## NaAgN2O6 in R-3, #148
r²SCAN results
remark: doubtful
hole effective mass m_h* harmonically averaged over directions: 5.222 m₀

## BGaAl3As5 in Imm2
r2SCAN+rVV10 results
hole effective mass m_h* harmonically averaged over directions: 0.236 m₀

## Ga5As3Se3 in Pmm2, #25
PBEsol results
hole effective mass m_h* harmonically averaged over directions: 0.408 m₀
G_VRH: 27.21 GPa
VRH Young's modulus: 68.50 GPa
ν_H: 0.259
polycrystalline longitudinal sound velocity: 4.026 km/s

## GaAlB2P4 in Cm
PBEsol results
hole effective mass m_h* harmonically averaged over directions: 0.291 m₀
G_VRH: 79.95 GPa
VRH Young's modulus: 195.1 GPa
ν_H: 0.220
Vickers hardness (empirical model): 12.07 GPa